Calculated properties

Se4SnZr, sheet by PBEsol => enthalpy of formation -0.77 eV atom⁻¹
F11Hf2KNi (space group No. 12) by PBE+U => enthalpy of formation -3.68 eV atom⁻¹
N2NbTi (space group No. 25) by SevenNet-l3i5 (machine-learned potential) => enthalpy of formation -1.27 eV atom⁻¹
Al2LaO6Y (space group No. 155) by revPBE (remark: doubtful: it includes the strain energy of another functional's geometry) => enthalpy of formation -3.25 eV atom⁻¹
Sr2TiMoO6 (space group Fm-3m) by PBEsol => enthalpy of formation -2.88 eV atom⁻¹
MnPtNi2 (space group R-3m) by PET-OMat-S (machine-learned potential) (remark: not the ground state) => enthalpy of formation -0.02 eV atom⁻¹
Ge2La (space group No. 139) by vdW-DF-cx (remark: doubtful: it includes the strain energy of another functional's geometry) => enthalpy of formation -0.46 eV atom⁻¹
Hg2Sr (space group No. 191) by PBEsol => enthalpy of formation -0.57 eV atom⁻¹